First-principles data

RhMg4Sc5 (P4/mmm, no. 123) was studied in r2SCAN, where its theoretical density equals 3.22 g/cm^3.
SrN2O6 (Fdd2, no. 43) was studied in r2SCAN, where its theoretical density equals 2.91 g/cm^3. When SrN2O6 (Pa-3) is measured, the density is 2.99 g/cm³ (288 to 298 K).
Within r2SCAN, BaMnN2 (Cmce) is found to have a theoretical density of 5.69 g/cm^3.
Ag3PO4 (P-43n) was studied in r2SCAN, where its theoretical density equals 6.37 g/cm^3. Experiment gives it a density of 6.37 g/cm³.
Fe6GeB2 (Immm, no. 71) was studied in r2SCAN, where its theoretical density equals 7.63 g/cm^3.
Ti3Te (Pm-3n, no. 223) was studied in r2SCAN, where its theoretical density equals 6.45 g/cm^3.
Within r2SCAN, Hf3Ag3S8 (R-3m, no. 166) (remark: elastically unstable) is found to have a theoretical density of 6.01 g/cm^3.
Within r2SCAN, Sn6Cu3La2 (I4mm, no. 107) is found to have a theoretical density of 7.43 g/cm^3.
Within r2SCAN, NiUB4 (I4/mmm, no. 139) is found to have a theoretical density of 9.44 g/cm^3.
BiPd4Ca (F-43m, no. 216) was studied in r2SCAN, where its theoretical density equals 10 g/cm^3.
Within r2SCAN, BaMgIn6 (P4/mmm) is found to have a theoretical density of 6.09 g/cm^3.
Cu4Ca2GeP3 (P-4m2, no. 115) was studied in r2SCAN, where its theoretical density equals 5.19 g/cm^3.
Within r2SCAN, CuAgF3 (Imma, no. 74) is found to have a theoretical density of 6.25 g/cm^3.
Cu2GeO3 (Imm2, no. 44) was studied in r2SCAN, where its theoretical density equals 5.79 g/cm^3.
Within r2SCAN+rVV10, Ta3WTe2S6 (Imm2) is found to have a theoretical density of 7.65 g/cm^3.
Within r2SCAN, Co12Er2P7 (P-6, no. 174) is found to have a theoretical density of 8.52 g/cm^3.
Within r2SCAN, tetragonal double perovskite TaHoBa2O6 is found to have a theoretical density of 7.94 g/cm^3.
Ca10VO24P5F2 (Pm, no. 6) was studied in r2SCAN, where its theoretical density equals 3.22 g/cm^3.
Within r2SCAN, BaAg5In2 (Immm) is found to have a theoretical density of 7.89 g/cm^3.
Within r2SCAN, Ga3Ir (P4_2/mnm, no. 136) is found to have a theoretical density of 9.49 g/cm^3.
AlLa3O (Cmcm, no. 63) was studied in r2SCAN+rVV10, where its theoretical density equals 5.97 g/cm^3.
C2H2K2N8O5 (Pnna) was studied in r2SCAN+rVV10, where its theoretical density equals 2.19 g/cm^3.
Pt4SrSi4 (I422, no. 97) was studied in r2SCAN, where its theoretical density equals 9.97 g/cm^3.
SnIn2Te2 (C2/m, no. 12) was studied in r2SCAN+rVV10 (remark: elastically unstable), where its theoretical density equals 6.09 g/cm^3.
CsCoO2 (Cmce) was studied in r2SCAN+U (remark: elastically unstable), where its theoretical density equals 4.80 g/cm^3.
SiO2 (C2/m) was studied in r2SCAN, where its theoretical density equals 1.71 g/cm^3. Experimentally, SiO2 (hexagonal) has a density of 2650 kg/m³ (298 K).
Within r2SCAN, RuCuF5 (Imm2, no. 44) is found to have a theoretical density of 4.48 g/cm^3.
Co3Ge2 (P-6m2) was studied in r2SCAN, where its theoretical density equals 8.34 g/cm^3.
Within r2SCAN, CuDyAs2 (P4/nmm, no. 129) is found to have a theoretical density of 8.41 g/cm^3.
Mo2WTe6 (P3m1, no. 156) was studied in r2SCAN+rVV10, where its theoretical density equals 7.93 g/cm^3.
AlZn9Ag2 (P4/mmm, no. 123) was studied in r2SCAN (remark: elastically unstable), where its theoretical density equals 7.75 g/cm^3.
BaZr2F11 (Ibam) was studied in r2SCAN, where its theoretical density equals 3.50 g/cm^3.